Relaxed structures from a DFT study of the reaction Si2H6* → SiH3SiH2* + H* on Si-terminated TaSi2(10-12) precovered with 7.9 Br per nm²

They can include metastable forms and reference structures, such as a clean host or a free molecule. Learned potentials proposed many of the starting structures, and made any amorphous part.

A slab (Br12Si60Ta27), relaxed in rev-vdW-DF2 with the first 45 atoms held:
99
Lattice="14.3049 0 0 -4.6427 10.6756 0 0 0 25" pbc="T T F"
Si 10.787 1.638 6
Si 6.519 2.264 6.038
Si -0.298 5.197 6
Si 9.74 5.822 6.038
Si 2.923 8.755 6
Si -1.344 9.381 6.038
Si 13.721 0.529 6.488
Si 2.636 4.087 6.488
Si 5.857 7.646 6.488
Ta 8.317 0.564 6.88
Si 4.068 1.101 6.86
Ta 11.538 4.123 6.88
Si 7.289 4.66 6.86
Ta 0.454 7.681 6.88
Si 10.509 8.218 6.86
Ta 0.257 3.004 7.31
Ta 3.478 6.563 7.31
Ta 6.698 10.121 7.31
Ta 1.67 0.107 7.74
Ta 4.891 3.665 7.74
Ta 8.112 7.224 7.74
Si 9.069 3.049 7.759
Si -2.015 6.607 7.759
Si 1.205 10.166 7.759
Si 12.182 1.921 8.132
Si 1.098 5.48 8.132
Si 4.319 9.038 8.132
Si 6.761 2.045 8.581
Si 2.493 2.671 8.62
Si 9.981 5.604 8.581
Si 5.714 6.229 8.62
Si -1.103 9.162 8.581
Si 8.935 9.788 8.62
Si 9.695 0.936 9.069
Si -1.389 4.494 9.069
Si 1.831 8.053 9.069
Si 0.042 1.508 9.442
Si 3.263 5.067 9.442
Si 6.483 8.625 9.442
Ta 4.291 0.971 9.461
Ta 7.512 4.53 9.461
Ta 10.733 8.088 9.461
Ta 10.536 3.411 9.891
Ta -0.548 6.97 9.891
Ta 2.672 10.528 9.891
Ta 11.937 0.484 10.242
Si 5.045 3.454 10.321
Ta 0.873 4.07 10.32
Si 8.273 7.006 10.338
Ta 4.096 7.634 10.309
Si -2.805 10.595 10.298
Si 8.174 2.31 10.694
Si 11.374 5.882 10.685
Si 0.325 9.437 10.687
Si 1.694 6.661 11.146
Si 9.178 9.607 11.106
Si 2.682 2.474 11.283
Si 12.76 3.059 11.278
Si 5.926 6.018 11.251
Si 4.897 10.191 11.312
Si 5.669 1.349 11.726
Si -2.168 8.478 11.691
Si 8.919 4.895 11.771
Ta 0.284 1.367 11.956
Ta 3.517 5.008 11.95
Ta 6.782 8.56 12.034
Si -0.81 5.465 12.071
Si 2.539 9.082 12.144
Si 10.33 1.924 12.164
Ta 3.309 0.218 12.389
Ta 6.558 3.778 12.381
Ta 9.732 7.423 12.452
Si 12.235 0.632 12.819
Ta 0.079 7.923 12.8
Ta 7.895 0.904 12.866
Ta 11.169 4.444 12.878
Si 1.198 4.458 12.917
Si 4.123 7.466 12.945
Si 7.47 6.321 13.148
Si -3.636 9.854 13.159
Si 4.18 2.807 13.262
Si -2.321 6.795 13.513
Si 0.91 10.233 13.491
Si 8.838 3.175 13.714
Si 2.06 6.535 13.85
Si 8.417 9.302 13.954
Br 0.616 2.655 14.289
Si 5.614 8.604 14.353
Br 6.327 5.096 14.76
Br 9.589 0.096 14.915
Br -2.219 10.538 15.008
Br 11.997 3.991 15.19
Br 6.422 0.663 15.3
Br -0.959 7.418 15.298
Br 3.863 2.974 15.537
Br 8.824 3.285 16.031
Br 2.314 6.215 16.09
Br 8.496 9.789 16.156
Br 5.59 7.824 16.469
